{"formula": "In-Ga-Zn oxide (amorphous, 4:1:1 metal atomic ratio)", "case": "In atom (with a share of the trapped electrons; neighbours O at 2.11, 2.15, 2.17 and 2.31 Å; nearest metal In at 2.97 Å; 2.84 Å from the defect) at interstitial H (charge -1; as a hydroxyl; nearest metals In at 2.4 Å, Zn at 2.6 Å, In at 2.8 Å, In at 2.8 Å and In at 3.1 Å)", "xc": "LAK ΔSCF on r²SCAN geometries", "remark": "not checked against measurements; a learned potential made the glass; metals trap two of the electrons, and in HSE06 such forms are almost never as stable as charge +1; includes a lasting rearrangement of the glass; without the cell's charged background, about 0.2 eV higher per unit of positive charge", "core-level In 3d binding-energy shift (relative to its element's mean in the defect-free film) [eV]": -0.44}
{"formula": "polar o-ZrO2 with 6.25% of the cations replaced by Lu and 1.56% of the O sites left vacant as compensation", "case": "(001) film at +2% biaxial strain, one quasi-random Zr30Lu2O63 cell", "xc": "r²SCAN+rVV10", "mean Bader charge of Lu [e]": 2.21, "mean Bader charge of Zr [e]": 2.69, "mean Bader charge of O [e]": -1.35}
{"formula": "transition state for the gas-phase abstraction reaction GeCl4 + CH3 → GeCl3 + CH3Cl", "case": "doublet path", "xc": "ωB97X-D3(BJ)", "Ge-Cl distance (breaking bond) [Å]": 2.33, "Ge-Cl Mayer bond order (breaking bond)": 0.75, "C-Cl distance (forming bond) [Å]": 2.07, "C-Cl Mayer bond order (forming bond)": 0.50}
{"formula": "perovskite SrHfO3", "case": "(111) film at 0% biaxial strain, space group Pnma", "xc": "r²SCAN+rVV10", "remark": "not checked against measurements", "effective coordination number of Hf": 6, "largest displacement of Hf from its ideal site [Å]": 0.00, "largest displacement of O from its ideal site [Å]": 0.41}
{"formula": "bare Cu(111) surface", "case": "reaction OctPO3H2 → C8H18O3P* + H* (by C-H scission; OctPO3H2 = octylphosphonic acid), 1.48 nm² cell, gas at 10 Pa", "xc": "transition-state theory on r²SCAN+rVV10", "remark": "this method missed its lab check on sticking probabilities; assumes that the H is carried off; crowded by its periodic images; with estimated vibrations", "log10 of the net rate per site in s⁻¹, ignoring competing reactions (150 °C)": -3.8, "log10 of the net rate per site in s⁻¹, ignoring competing reactions (250 °C)": -0.6, "log10 of the net rate per site in s⁻¹, ignoring competing reactions (350 °C)": 0.6, "log10 of the net rate per site in s⁻¹, ignoring competing reactions (450 °C)": 0.2}
{"formula": "amorphous-phase InGaZnO4", "case": "In atom (bonded to 6 O; 3.76 Å from the defect) at an O vacancy holding one H (charge -1; as H on metal; the missing O was bonded to 1 In, 1 Ga and 2 Zn; nearest metals Ga at 2.0 Å, In at 2.1 Å, Zn at 2.3 Å, Zn at 2.4 Å and In at 3.6 Å)", "xc": "HSE06 on r²SCAN geometries", "remark": "such values missed their lab check, which had only other elements; a learned potential made the glass; it may ionize in a larger cell; metals trap two of the electrons, and in HSE06 such forms are almost never as stable as charge +1; the sign means little, as η is near 1", "quadrupole coupling C_Q of ¹¹⁵In [MHz]": 103}
{"formula": "reaction HI* → H* + I* on Al/Ni-terminated NiAl(110) precovered with 4.3 I per nm²", "case": "0.94 nm² cell", "xc": "harmonic transition-state theory on optB88-vdW//rev-vdW-DF2", "remark": "the same calculation in rev-vdW-DF2 missed its lab check on clean surfaces' barriers; any barrier to entering the layer is left out", "log10 of the reaction probability per collision from the gas (300 °C, if the layer doesn't block it)": -0.1}
{"formula": "product complex for the gas-phase abstraction reaction IrF6 + H → IrF5 + HF", "case": "triplet", "xc": "ωB97X-D3(BJ)", "entropy at 298 K and 1 bar relative to the separated reactants [J/(mol K)]": -68.1, "total Hirshfeld charge on the first reactant's atoms [e]": -0.25, "net spin population on the first reactant's atoms": 2.00}